Formula; Space group; Theory; Stiffness matrix element C11 [GPa]; Stiffness matrix element C12 [GPa]; Stiffness matrix element C13 [GPa]; Stiffness matrix element C33 [GPa]; Stiffness matrix element C44 [GPa]
Hf6AuSb2; P-62m; r2SCAN; 224; 95.4; 100; 169; 78.7